DFT results

* CaF2-type NiSi$_{2}$, (311) facet, 19.5 Å thick film: DFT (PBEsol) specific surface energy 1.52 J m-2
* Sn$_{2}$Ba$_{2}$Sb$_{3}$ (P$\bar{1}$, no. 2), neutral antisite tin on the antimony sublattice (Sn$_\text{Sb}$) (site 2 of 3), supercell of 28 atoms: optB88-vdW electronic density of states near the Fermi level (within about 0.4 eV) 0.327 states/eV per atom
* BiMg$_{5}$ (P$\bar{6}$2m, no. 189), (10$\bar{1}$0) facet, 14.4 Å thick film: rMS-RPBEl work function Φ 3.37 eV
* 4H-NbSe2 (P-6m2), P substituting for Se (site 1 of 4), 1 in 24: TM electronic density of states near the Fermi level (within about 0.4 eV) 0.726 states/eV per atom
* AlZn$_{7}$ (C2/m, no. 12), neutral missing zinc atom (v$_\text{Zn}$) (next to 12 Zn), 32-atom simulation cell, Al-rich chemical potentials: optB88-vdW (remark: doubtful: it includes the strain energy of another functional's geometry) defect formation enthalpy ΔH$_{f}$ 0.02 eV
* MgCaTe$_{2}$O$_{8}$ (P$\bar{3}$m1, no. 164): DFT (r2SCAN) volume per atom 15.3 Å³/atom
* ZnHg3Se4 (Cm): DFT (PBEsol) formation energy per atom -0.30 eV/atom
* PtCoIr$_{2}$ (P4mm, no. 99): DFT (PBEsol) a 2.691 Å, lattice constant c 7.420 Å, calculated density 19.73 g cm⁻³, nearest-neighbor distance averaged over all atoms 2.609 Å, minimum nearest-neighbour distance 2.571 Å
* Mg4Pd5Cu (P4/mmm), Pt substituting for Pd (next to 4 Cu, 4 Mg and 6 Pd), 1 in 20: PET-OMAD-S (machine-learned potential) energy of substitution -0.10 eV
* Zn$_{3}$Be$_{2}$SSe$_{4}$ (Cm, no. 8): hybrid DFT (HSE06) calculated energy band gap 3.24 eV
* CuNiLaSi$_{2}$ (I$\bar{4}$m2, no. 119), (100) facet, 6.1 Å thick film: DFT (PBEsol) work function Φ 3.90 eV
* Ag$_{4}$ZnMgSi$_{2}$S$_{8}$ (Amm2, no. 38): mBJ photon energy at which the absorption coefficient reaches 10 μm⁻¹ 3.991 eV, reflectivity R(λ = 589 nm) 15.59 %, 589 nm refractive index 2.305, k (589 nm) 0.000, 193 nm refractive index 2.357, k (193 nm) 1.135